Simulation summary

Ti3TaGa2N2 [P3m1], Mn substituting for Ti (site 2 of 3), 1 in 12
functional: HSE06 hybrid DFT
substitutional energy: 2.06 eV

orthorhombic ordered AlP₀.₂₅As₀.₂₅Sb₀.₅ [Amm2], Se at the P position (SeP), substitution level 1/4
functional: DFT (PBEsol)
remark: doubtful
substitutional energy: 0.28 eV

tetragonal V₄Cr₃Ir [P4/mmm], Hf at the vanadium position (Hf_V), substitution level 1/16
functional: r2SCAN meta-GGA
substitutional energy: 0.97 eV

tetragonal VSi₂ [I4/mmm], Pb at the Si position (Pb_Si), substitution level 1/18
functional: DFT (PBEsol)
substitutional energy: 3.56 eV

Cd5HgS3Se3 [Cm], In substituting for Cd (site 1 of 5), 1 in 15
functional: MACE-MPA-0 (machine-learned potential)
substitutional energy: 0.26 eV

orthorhombic K₂Te₃ [Pnma], Bi at the Te position (BiTe) (6-fold site), substitution level 1/24
functional: PET-OMat-S (machine-learned potential)
substitutional energy: 0.40 eV

Y2PtSi3 [P6/mmm], Zn substituting for Si, 1 in 12
functional: DFT (PBEsol)
substitutional energy: 0.82 eV

hexagonal TiMoS₂Te₂ [P-6m2], Sc at the Mo position (ScMo), substitution level 1/4
functional: MACE-MPA-0 (machine-learned potential)
remark: doubtful: it includes the strain energy of another functional's geometry
substitutional energy: -1.53 eV